Computed values

crystal  space group  system  theory  surface energy [J m⁻²]
NiIn8Se6  Pnnm  (010) facet, without spin polarization  r2SCAN+rVV10  0.52